Computed values

MACE-MPA-0 (machine-learned potential) predicts that Al2AsBi (P3m1) has a V/N of 27.9 Å^3/atom.
PET-OMat-S (machine-learned potential) predicts that the (110) surface of TiTaSi4 (F222) (4.1 Å film) has a surface formation energy of 1.75 J m-2.
PBEsol gives the CoCu3(110) surface (P4/mmm) (5.2 Å thick film) a surface formation energy of 2.04 J m-2.
PET-MAD-S 1.6 (machine-learned potential) gives the Ti2CN(11-20) surface (R-3m) (4.5 Å thick film) a surface formation energy of 3.77 J m-2.
PBEsol gives HgLiTe (Pnma) a cell parameter a of 7.859 Å, a b lattice parameter of 4.474 Å, a c-axis lattice parameter of 7.970 Å, a crystallographic density D_x of 7.944 g/cc, an average distance from each atom to its closest neighbor of 2.849 Å and a closest atom–atom distance of 2.741 Å.
HSE06@PBE predicts that the (10-10) surface of LuF3 (P-3m1) (6.7 Å film) has a CBM depth below vacuum of 1.69 eV.
r2SCAN gives beta-tungsten diphosphide an E_form of -0.41 eV per atom.
PBE+D3(BJ) predicts that a sheet of BiSbS3 (Cm) (2 layers) (remark: doubtful) has a CBM depth below vacuum of 4.91 eV.
PBE predicts that the TaWN2(11-20) surface (P-6m2) (4.4 Å thick film) has a workfunction of 4.05 eV.
WC predicts that the SrPtSi(001) surface (P2_13) (12.9 Å thick film) has a workfunction of 2.99 eV.
PBEsol predicts that the (100) surface of FeB-type HfSi (Pnma) (3.4 Å film) has a DOS near E_F (about ±0.2 eV) of 0.930 states/eV per atom.
HSE06@PBE gives the SnSiO4(100) surface (Pmn2_1) (4.4 Å thick film) a theoretical band gap of 1.39 eV.
PBE gives Cu_{Zn} (site 2 of 4) in CdZn2S3 (P3m1) (site fraction 1/12) a cell parameter a of 3.946 Å, a c-axis lattice parameter of 19.54 Å, an avg. dopant–NN distance (4 neighbors) of 2.345 Å and a volume change per atom of -0.616 %.
PBE+U predicts that CuFe2O4 (copper(II) ferrite) (Fd-3m) has a DOS near E_F (about ±0.4 eV) of 0.415 states/eV per atom, a spin polarisation in the vicinity of the Fermi level of 99.44 % and a largest on-site spin moment of 4.088 μB.
PET-MAD-S 1.6+D3(BJ) (machine-learned potential) gives a sheet of InSbSe3 (R3m) (1 layer) a cleavage energy E_cl of 0.40 J m-2.
PBE gives a neutral Pb vacancy (next to 3 S and 3 Se) in Pb2SnS2Se (P3m1) (24-atom cell) a mean radial shift ⟨Δr⟩ of the defect's first neighbours (negative if inward) of 0.210 Å and a greatest distance moved by any host atom of 0.349 Å.
PBE predicts that the GaAlB2N4(11-20) surface (P3m1) (4.3 Å thick film) has a surface formation energy of 1.12 J m-2.
PBEsol gives Al_{Sn} in Mg2SnSiN4 (I-4) (site fraction 1/4) a total magnetic moment per cell of 0.935 μB and a largest on-site spin moment of 0.084 μB.
PBE predicts that the RuIrSi4(11-20) surface (R-3m) (8.0 Å thick film) has a DOS near E_F (about ±0.2 eV) of 0.604 states/eV per atom.
r2SCAN predicts that IrPd2NiGe2 (P-4m2) has a DOS near E_F (about ±0.2 eV) of 0.335 states/eV per atom.
PBEsol gives the AuAg(11-20) surface (P-6m2) (7.2 Å thick film) a workfunction of 4.80 eV.
PET-OMat-S (machine-learned potential) predicts that S_{N} (site 2 of 4) in Nb4WCN4 (P3m1) (site fraction 1/16) has an energy of substitution of 2.41 eV.
PBE gives the MnCo2Ni(110) surface (Pmm2) (8.2 Å thick film) a magnetic moment per atom of 1.84 Bohr magnetons per atom.
LDA predicts that a (110)-oriented film of TiFeSb (thickness ≈ 8 Å) (remark: doubtful) has a workfunction of 4.38 eV.